compound, symmetry, theory, 11 component of the elastic stiffness tensor in Voigt notation [GPa], 12 component of the elastic stiffness tensor in Voigt notation [GPa], 13 component of the elastic stiffness tensor in Voigt notation [GPa], 33 component of the elastic stiffness tensor in Voigt notation [GPa], 44 component of the elastic stiffness tensor in Voigt notation [GPa]
Y3P2Te, P63/mmc, r²SCAN+rVV10, 150, 46.9, 54.5, 146, 70.7